Task: estimate the r2SCAN result for the (01-1) surface of LaFe4Al8 (P1).
Answer: surface energy γ 1.49 J/m2

Task: estimate the r2SCAN result for beta-Nb2N.
Answer: shear modulus μ 135 GPa and elastic modulus (E) 348 GPa